Simulation summary

Cu substituting for Mg in MgRu2Al3 (space group P4/mmm) (1 in 9) was studied in HSE06 (remark: doubtful), where its electronic density of states near the Fermi level (within about 0.4 eV) equals 0.180 states/eV per atom. Within r²SCAN+SOC, LaPtPdAl2 (space group P4/nmm) is found to have an electronic density of states near the Fermi level (within about 0.2 eV) of 0.660 states/eV per atom.